DFT results

[DFT (r2SCAN)] rhombohedral KCd(NO2)3 (R3): electron effective mass = 31.00 m0
[DFT (r2SCAN)] hexagonal Ba7H12Br2 (P-6): electron effective mass = 1.70 m0
[r2SCAN+U] trigonal NiGaTeO6 (P-31c): electron effective mass = 6.70 m0
[DFT (r2SCAN)] monoclinic AuIr(SO4)2 (C2/m): electron effective mass = 0.91 m0